First-principles data

| formula | space group | case | functional | DOS near EF (about ±0.4 eV) [states/eV per atom] | largest local magnetic moment (spin contribution) [Bohr magnetons] |
|---|---|---|---|---|---|
| UNi2B2C | I4/mmm | [110] axis strained uniaxially by +2.25% | BEEF-vdW | 0.964 | 1.580 |